DFT results

Ca4Bi4O8I3Br (Cm)
functional: PBEsol
avg. distance from I to its 22 NNs: 3.796 Å
avg. distance from Br to its 22 NNs: 3.795 Å